r²SCAN+U run on K₃CaNi₂F₉ [P3̄m1] finished: K 3p PDOS per atom integrated over occupied states = 6.0, occupied K 3p band center relative to the valence band maximum = -10.85 eV, Ni 3d PDOS per atom integrated over occupied states = 8.1, occupied Ni 3d band center relative to the valence band maximum = -1.34 eV, F 2p PDOS per atom integrated over occupied states = 5.8, occupied F 2p band center relative to the valence band maximum = -2.44 eV
r²SCAN run on Y₂MoCoSi₂C [Cm] finished: Y 4d PDOS per atom integrated over occupied states = 2.1, Mo 4d PDOS per atom integrated over occupied states = 5.4, DOS-weighted average of E − EF over occupied Mo 4d states = -2.87 eV, Co 3d PDOS per atom integrated over occupied states = 7.9, DOS-weighted average of E − EF over occupied Co 3d states = -2.15 eV, Si 3p PDOS per atom integrated over occupied states = 3.0
r²SCAN+U run on Ba₂CaCeGd₂Cu₂Ti₂O₁₄ [P4mm] finished: Gd 5d PDOS per atom integrated over occupied states = 1.2, occupied Gd 5d band center relative to the valence band maximum = -3.28 eV, Gd 4f PDOS per atom integrated over occupied states = 7.1, occupied Gd 4f band center relative to the valence band maximum = -3.35 eV, Cu 3d PDOS per atom integrated over occupied states = 9.2, occupied Cu 3d band center relative to the valence band maximum = -4.07 eV
r²SCAN run on TiZnInGa [Pmmm] finished: Ti 3d PDOS per atom integrated over occupied states = 3.2, DOS-weighted average of E − EF over occupied Ti 3d states = -1.77 eV, Zn 3d PDOS per atom integrated over occupied states = 9.9, DOS-weighted average of E − EF over occupied Zn 3d states = -7.91 eV, In 5s PDOS per atom integrated over occupied states = 1.1, DOS-weighted average of E − EF over occupied In 5s states = -6.66 eV
r²SCAN+rVV10 run on Tl₅AcTe₄ [C2/m] finished: Tl 6s PDOS per atom integrated over occupied states = 1.8, occupied Tl 6s band center relative to the valence band maximum = -5.08 eV, Tl 6p PDOS per atom integrated over occupied states = 1.2, Ac 6d PDOS per atom integrated over occupied states = 1.9, Ac 5f PDOS per atom integrated over occupied states = 0.4, occupied Ac 5f band center relative to the valence band maximum = -2.83 eV
r²SCAN run on Sr₄IrGa₃ [Pmm2] finished: Ir 5d PDOS per atom integrated over occupied states = 8.5, DOS-weighted average of E − EF over occupied Ir 5d states = -2.04 eV, Ga 4s PDOS per atom integrated over occupied states = 1.4, DOS-weighted average of E − EF over occupied Ga 4s states = -6.11 eV, Ga 4p PDOS per atom integrated over occupied states = 2.8, DOS-weighted average of E − EF over occupied Ga 4p states = -1.71 eV
r²SCAN+rVV10 run on C₁₇H₁₅ClO₂S [P1̄] finished: S 3p PDOS per atom integrated over occupied states = 2.7, occupied S 3p band center relative to the valence band maximum = -5.02 eV, Cl 3p PDOS per atom integrated over occupied states = 5.0, occupied Cl 3p band center relative to the valence band maximum = -3.32 eV
r²SCAN+U run on V₂(PO₄)₃ [P1̄] finished: V 3d PDOS per atom integrated over occupied states = 2.8, occupied V 3d band center relative to the valence band maximum = -4.61 eV, P 3p PDOS per atom integrated over occupied states = 1.0, occupied P 3p band center relative to the valence band maximum = -6.19 eV, O 2p PDOS per atom integrated over occupied states = 4.9, occupied O 2p band center relative to the valence band maximum = -3.98 eV
r²SCAN run on Ca3Y2TaN6 [C2/m] finished: Y 4d PDOS per atom integrated over occupied states = 1.4, DOS-weighted average of E − EF over occupied Y 4d states = -1.87 eV, Ta 5d PDOS per atom integrated over occupied states = 2.7, DOS-weighted average of E − EF over occupied Ta 5d states = -2.63 eV, N 2p PDOS per atom integrated over occupied states = 4.4, DOS-weighted average of E − EF over occupied N 2p states = -1.54 eV
r²SCAN run on GdRuC₂ [Cmcm] finished: C 2p PDOS per atom integrated over occupied states = 3.1, DOS-weighted average of E − EF over occupied C 2p states = -4.99 eV
r²SCAN+rVV10 run on MnSb4 [C2/m] finished: Mn 3d PDOS per atom integrated over occupied states = 5.6, DOS-weighted average of E − EF over occupied Mn 3d states = -3.40 eV, Sb 5s PDOS per atom integrated over occupied states = 1.8, DOS-weighted average of E − EF over occupied Sb 5s states = -9.63 eV, Sb 5p PDOS per atom integrated over occupied states = 3.4, DOS-weighted average of E − EF over occupied Sb 5p states = -3.31 eV
r²SCAN+U run on Fe₃(PO₄)₂·4H₂O [P2₁/c] finished: O 2p PDOS per atom integrated over occupied states = 5.1, occupied O 2p band center relative to the valence band maximum = -4.91 eV
r²SCAN run on LiAcPt2Ge2 [P-3m1] finished: Ge 4s PDOS per atom integrated over occupied states = 1.4, DOS-weighted average of E − EF over occupied Ge 4s states = -9.08 eV, Ge 4p PDOS per atom integrated over occupied states = 2.9, DOS-weighted average of E − EF over occupied Ge 4p states = -3.48 eV
r²SCAN run on Sc5GeBi2 [Pnma] finished: Sc 3d PDOS per atom integrated over occupied states = 1.9, DOS-weighted average of E − EF over occupied Sc 3d states = -1.63 eV, Ge 4s PDOS per atom integrated over occupied states = 1.5, DOS-weighted average of E − EF over occupied Ge 4s states = -8.76 eV, Ge 4p PDOS per atom integrated over occupied states = 3.5, DOS-weighted average of E − EF over occupied Ge 4p states = -2.39 eV
r²SCAN run on PdRhF₆ [R3̄] finished: Pd 4d PDOS per atom integrated over occupied states = 8.0, occupied Pd 4d band center relative to the valence band maximum = -3.01 eV, Rh 4d PDOS per atom integrated over occupied states = 6.9, occupied Rh 4d band center relative to the valence band maximum = -2.57 eV, F 2p PDOS per atom integrated over occupied states = 5.5, occupied F 2p band center relative to the valence band maximum = -4.68 eV
r²SCAN run on Na₂PbSnF₆ [R3] finished: Pb 6s PDOS per atom integrated over occupied states = 1.8, occupied Pb 6s band center relative to the valence band maximum = -5.34 eV, Pb 6p PDOS per atom integrated over occupied states = 0.8, occupied Pb 6p band center relative to the valence band maximum = -3.48 eV, Sn 5s PDOS per atom integrated over occupied states = 1.7, occupied Sn 5s band center relative to the valence band maximum = -2.95 eV